HSE06 predicts that nitrogen-site sulfur neighboring a vacant boron site in c-boron nitride (charge +1, spin 1/2, about Cs symmetry, nucleus: B with 4 N at 1.55 to 1.58 Å, 1.55 Å from the atom with the most spin, mean of 2 alike) (remark: may be spin-contaminated) has a quadrupole coupling eQVzz/h of ¹¹B of 0.32 MHz, a field-gradient asymmetry η of 0.11, a net spin on the atom (in its Voronoi cell) of -0.003 electrons, a net s spin on the atom (in its PAW sphere) of -0.004 electrons and a net p spin on the atom (in its PAW sphere) of -0.010 electrons.

ωB97M-V//ωB97X-D3(BJ) predicts that the reactant complex of the gas-phase protolysis YCl3 + HN(CH3)2 → Y(N(CH3)2)Cl2 + HCl (singlet) (remark: not checked against measurements) has an enthalpy at 298 K relative to the separated reactants of -163.0 kJ/mol.

rev-vdW-DF2//r2SCAN+rVV10 predicts that the etch step (*Si)SiCl3 → *SiCl + SiCl2(g) (SiCl2 leaving; once the site has reacted with 2 HCl) on Si(110), with one H on each top Si atom (1.25 nm² cell) (remark: r2SCAN+rVV10 missed its lab check on barriers; a higher saddle may lie on the way; a lower path may exist; may include the relief of strain in an etched pit; other bonds change too) has a reverse barrier (from the adsorbed products) of 1.58 eV.

DD-PBE0 on r2SCAN geometries predicts that an interstitial Ag atom in normal-density a-SiO2 generated by bond switching (charge state +1, averaged over cells) (remark: not checked against measurements; the glass is a bond-switching model) has a barrier to migrate 10 Å from its lowest site of 0.48 eV.

r2SCAN on HSE06 geometries predicts that Nb on Zr's site next to Si on Zr's site in monoclinic ZrO2 (P21/c) (charge -1, spin 1, about C1 symmetry, nucleus: O with 2 Zr at 2.04 to 2.12 Å and 1 Nb at 2.18 Å, 2.18 Å from the atom with the most spin) has a quadrupole coupling eQVzz/h of ¹⁷O of 1.10 MHz and a net spin on the atom (in its Voronoi cell) of 0.050 electrons.

LDA gives Ba,Ta-codoped polar orthorhombic HfO2 (Pca2₁) with 3.12% Ba and 6.25% Ta on the cation sites (unstressed, one Hf29Ta2BaO64 SQS, uniform polarization inversion, polar → tetragonal → reversed polar) (remark: the same calculation in r2SCAN+rVV10 missed its lab check; real films switch at far lower fields) an intrinsic coercive field from the path's steepest slope (forward) of 15.7 MV/cm and an intrinsic coercive field from the path's steepest slope (backward) of 16.1 MV/cm.

HSE06 gives an O vacancy near the interface of GeO2 on Ge(001) (0.4 Å into the amorphous GeO2 from interface 1, at a site bonded to 2 Ge) (remark: one site in one model; not converged with the cell's size; this method missed its lab check) an effective correlation energy U (charge +1) of -0.25 eV.

B2GP-PLYP-D3(BJ)//ωB97X-D3(BJ) gives the gas-phase dissociative electron attachment e⁻ + NbF5(SMe2) → NbF4(SMe2) + F⁻ (remark: not checked against measurements) a thermochemical threshold energy at 0 K of 2.03 eV.

transition-state theory on rev-vdW-DF2//r2SCAN+rVV10 predicts that the reaction WF5* → WF4* + F* (further dissociation; following WF6 → WF5* + F*; the grafted W is bonded to five Co of the surface) on clean cobalt (0001) surface (0.84 nm² supercell) (remark: not checked against measurements) has a log10 of the rate constant of crossing the barrier in s⁻¹ (100 °C) of 11.5, a log10 of the rate constant of crossing the barrier in s⁻¹ (200 °C) of 11.8, a log10 of the rate constant of crossing the barrier in s⁻¹ (300 °C) of 12.0 and a log10 of the rate constant of crossing the barrier in s⁻¹ (400 °C) of 12.2.

r2SCAN+rVV10 gives polar orthorhombic Hf0.5Zr0.5O2 (space group 29) with cation-site Ba at 6.25% and compensating O vacancies on 3.12% of the O sublattice (film orientation (111), -2% biaxial strain, single quasi-random Hf15Zr15Ba2O62 supercell, lowest unconstrained path located for switching 32 formula units) (remark: not checked against measurements; the path passes a structure below both polar states) a switching barrier of 14.9 meV per formula unit.

r²SCAN predicts that O at an interstitial site in amorphous In-Ga-Zn oxide (In:Ga:Zn = 5:1:3 at. ratio) (relative to (1/2)O2 with E_F at the CB minimum, site whose relaxed q = 0 state is a peroxy group, bonds in Å: first O to Zn 1.97 and In 2.35, second O to In 2.11 and 2.16) (remark: a learned potential made the glass; not checked against measurements, and a related check on crystals missed; one site in one model) has a formation energy (charge -2) of -0.13 eV.

rev-vdW-DF2 predicts that a SnSSe/PtSe2 van der Waals bilayer in AbC CbA stacking, upper SnSSe layer with S facing PtSe2, Se facing vacuum and Sn in between (stacking sequence read from the bottom up, capital letters denote anions, lattice-matched by strain) (remark: not checked against measurements; rough, as the gap is nearly or fully closed; sensitive to the choice of valence shells) has an energy relative to AbC AcB stacking of 80.77 meV per unit cell and an interlayer spacing between the facing atomic planes of 3.642 Å.

LAK on r2SCAN geometries gives antimony-doped α-Ga2O3, R-3c, with Sb substituting for 1.56% of the Ga atoms (6.5×10²⁰ /cm³) (periodically doped with neutral impurities, r2SCAN cell parameters from before doping, excluding SOC) (remark: not checked against measurements; one dopant per cell can't show mixed charge states) a number of free carriers per dopant in the host's bands of 0.00.

r²SCAN predicts that Pd at the Σ5 (310)[001] symmetric tilt grain boundary in bcc Mo (one solute atom per 0.78 nm²) (remark: not checked against measurements) has a free-surface segregation energy from a substitutional site in bulk Mo (negative if bound) (solute at its most stable site on either fracture surface) of -1.95 eV.

r²SCAN gives cleavage along a (111) plane doped with S at Rh sites in elemental rhodium (Fm-3m) (4.0 S atoms/nm² (1 per 4 primitive surface cells), charge-neutral supercell, cleaved between atomic layers 2.19 Å apart, S on the relaxed cleavage surface) (remark: r2SCAN probably overstates the clean faces' magnetism) a work function (of the face with S) of 4.79 eV.

one-shot HSE06 on r2SCAN+rVV10 orbitals and geometries predicts that a free-standing (101) film of 5 cation layers cut from tetragonal (P42/nmc) HfO2 (indexed on a 3.6 × 3.6 × 5.2 Å cell, with 4 × (O added as a peroxide) on each face per 45 Å² cell) (remark: not checked against measurements; it may have no barrier to the lower form; only metastable; the k-mesh can miss a band edge) has an electron affinity (from the bulk band edge, mean of both faces) of 2.58 eV.